Simulation summary

[anisotropic Eliashberg theory in r2SCAN] ZrTa2C3 [Immm]: r2SCAN superconducting critical temperature from the anisotropic Eliashberg equations = 6.9 K
[r²SCAN] ZnHf2Zr3Ta2O16 [P1], (21-1) slab: surface energy = 1.16 J m⁻²